We ran r²SCAN+D4 on wurtzite-stannite Cu2CdSiS4 and found that its theoretical VBM–CBM gap is 1.49 eV. Measurements on it find a band gap of 2.45 eV (orthorhombic).